DFT results

Calculations on the (11-20) surface of InCu2Sb [#187] (t_film = 8.4 Å) with PBE yield an E_vac − EF of 4.41 eV.
With PBEsol, we obtain for a neutral Zn-on-S antisite (site 5 of 6) in HgZn7S6Se2 [Cm] (32-atom cell, from the pure elements) (remark: doubtful: it includes the strain energy of another functional's geometry) a formation energy E_f of 4.23 eV.
Calculations on a two-dimensional (2D) nanosheet of Bi2S3 [#166] (1-layer) with PBE+D3(BJ) yield a conduction band minimum below the vacuum level of 5.27 eV.
Calculations on CuPt-ordered InAlP2 [#160] with PET-MAD-S 1.6 (machine-learned potential) yield an atomic volume of 23.0 Å^3/atom.
Calculations on the (010) surface of TiGeO4 [#65] (t_film = 12.9 Å) with revPBE (remark: doubtful: it includes the strain energy of another functional's geometry) yield a surface energy per unit area of 0.53 J/m2.
Calculations on the (11-20) surface of In3Ga2As3Sb2 [R3m] (8.8 Å film) with SCAN (remark: doubtful: it includes the strain energy of another functional's geometry) yield a surface energy per unit area of 0.48 J/m2.
Calculations on SnGeSi4O12 [#5] with MACE-MPA-0 (machine-learned potential) yield an atomic volume of 14.3 Å^3/atom.
Calculations on the (001) surface of TaAl12 [Im-3] (11.5 Å film) with PBE yield a mean nearest-neighbor separation of 2.740 Å, a z_max − z_min of the slab's atomic positions of 10.16 Å and a minimum atomic pair distance r_min of 2.642 Å.
Calculations on Zn2SSe [#21] (+0.75% biaxial strain in the (110) plane ({100} of the parent cubic lattice)) with rSCAN yield a theoretical largest spacing between adjacent energy levels near the Fermi level of 1.942 eV and a theoretical E_LUMO − E_HOMO of 1.942 eV.
Calculations on ScInGa2B4N8 [#5] with PBEsol yield an atomic volume of 8.8 Å^3/atom.
With r²SCAN, we obtain for Ga2AsSb [R3m] (remark: doubtful) a mean density of states in a window of roughly ±0.4 eV centred on EF of 0.028 states/eV per atom.
With PBE, we obtain for a neutral Si-on-Pd antisite in PtPdSi2 [Pmc21] (under -2% of biaxial strain in the (001) plane (on the ordered crystal's own axes), 32-atom cell) an average outward movement of the atoms coordinating the defect site of 0.001 Å and a max. displacement of host atoms of 0.211 Å.
With PBEsol, we obtain for the (11-20) surface of TiCu [P-6m2] (7.9 Å film) an E_vac − EF of 3.26 eV.
Calculations on HfZrS2TeSe [#5] with PBEsol yield an electron effective mass m* of 1.25 mₑ.
With SevenNet-l3i5 (machine-learned potential), we obtain for V_N (q = 0) (site 3 of 3) in Sc3Al2N5 [#166] (40-atom cell, μi = μi(pure element)) a formation energy E_f of 3.60 eV.
With PBEsol, we obtain for Si substituting for Bi in BiTaN2S [P-6m2] (1 in 6) a mean density of states in a window of roughly ±0.4 eV centred on EF of 0.120 states/eV per atom.